When a Si dangling bond (backed by three C) with P in place of the Si near the interface of SiO2 on the polar faces of 4H-SiC (model 3) (distance from interface 1 0.7 Å, within 4H-SiC, (0001) Si-face in contact with SiO2) is calculated with TASK (remark: one site in one model; shallow levels aren't counted), the stable charge with the Fermi level at the VBM of 4H-SiC is 1 e and the stable charge with the Fermi level at the CBM of 4H-SiC is 0.00 e.